the reaction SiI3* → SiI2* + I* on Ni-terminated δ-Ni2Si(100) (axes b < a < c) by r2SCAN+rVV10//rev-vdW-DF2 (remark: the same calculation in rev-vdW-DF2 missed its lab check; no saddle was found on the path) => energy of the proposed path's top above the adsorbed reactant 0.00 eV
transfer of one fluorine atom from adsorbed Al(N(CH$_{3}$)$_{2}$)F$_{2}$ to the Al/Co-terminated CoAl(110) surface leaving adsorbed Al(N(CH$_{3}$)$_{2}$)F by rev-vdW-DF2 (remark: this method missed its lab check; no saddle was found on the path) => energy of the proposed path's top above the adsorbed reactant 0.66 eV, energy of the proposed path's top relative to the gas-phase reactant -1.57 eV
reaction MoO2(acac)2* → MoO2(acac)* + acac* on Mo(111), acac: acetylacetonate by RPBE//rev-vdW-DF2 (remark: no saddle, as the path falls straight to the products) => energy of the proposed path's top above the adsorbed reactant 0.00 eV, energy of the proposed path's top relative to the gas-phase reactant -3.30 eV
the reaction Si2H6* → SiH3SiH2* + H* on Si-terminated MnP-type RhSi(011) (axes b < a < c) by rev-vdW-DF2 (remark: this method missed its lab check; no saddle, as the path falls straight to the products) => energy of the proposed path's top above the adsorbed reactant 0.04 eV, energy of the proposed path's top relative to the gas-phase reactant -0.82 eV
dissociation of adsorbed Ru(cyclo[CCHCHCHCHCH]) into Ru* and cyclo[CCHCHCHCHCH]* on Ru(10-15) by RPBE//rev-vdW-DF2 (remark: no saddle, and the path may rise further) => energy of the proposed path's top above the adsorbed reactant 0.33 eV
*SiHCH$_{2}$CHCH$_{2}$ → *CH$_{2}$CHCH$_{2}$ + *SiH on the Si-terminated (111) facet of NiSi$_{2}$ by optB88-vdW//rev-vdW-DF2 (remark: the same calculation in rev-vdW-DF2 missed its lab check; no saddle, as the path falls straight to the products) => energy of the proposed path's top above the adsorbed reactant 0.61 eV
reaction Cu(CF3C(O)CC(CF3)O)(vtms)* → Cu(vtms)* + CF3C(O)CC(CF3)O* on Cu(111), vtms: vinyltrimethylsilane, SiC5H12 by RPBE//rev-vdW-DF2 (remark: no saddle was found on the path) => energy of the proposed path's top above the adsorbed reactant 0.02 eV
reaction IrO(Cp)* → IrO* + (Cp)* on Ir(211) by RPBE//rev-vdW-DF2 (remark: no saddle, as the path falls straight to the products) => energy of the proposed path's top above the adsorbed reactant 0.02 eV